First-principles data

compound & space group & case & theory & result \\
\hline
NiAs-type SnCu & P63/mmc & Zn substituting for Cu, 1 in 16 & PBEsol & lattice parameter a 4.133 Å; c 5.002 Å; ⟨d⟩ from the doped site to its 8 NNs 2.698 Å; per-atom volume change ΔV/V0 0.875 % \\
tetragonal SnP & - & (100) facet, 9.7 Å slab & PBE & surface energy per unit area 0.6 J/m2 \\
Zr2InC MAX phase & - & (10-10) facet, 8.7 Å slab & r2SCAN & N(E) within ~0.2 eV of EF 0.616 states/eV per atom \\
Hf3NbC4 & R-3m & neutral antisite Nb on the Hf sublattice (site 1 of 2), supercell size: 32 atoms, reference: pure elements & PBE & energy of formation 0.7 eV \\